First-principles data

Substitutional La on the Hf site in monoclinic hafnium dioxide (Q = +1, S = 1, ~C1) was studied in r2SCAN on HSE06 geometries (remark: a lower, rearranged state exists), where its spin population summed over all Hf atoms equals -0.06 electrons, its spin population summed over all La atoms equals 0.04 electrons and its spin population summed over all O atoms equals 2.02 electrons.